With HSE06, we obtain for F_Sb in Al₄Sb₃As (space group P-43m) (an ordered alloy) a nearest-neighbor F-Al distance (charge state +2) of 1.88 angstrom, an off-centre displacement of the F atom at charge +2 of 1.17 angstrom, a nearest-neighbor F-Al distance (charge state 0) of 1.88 angstrom, an off-centre displacement of the F atom at charge 0 of 1.40 angstrom, a nearest-neighbor F-Al distance (charge state -2) of 1.79 angstrom and an off-centre displacement of the F atom at charge -2 of 1.35 angstrom.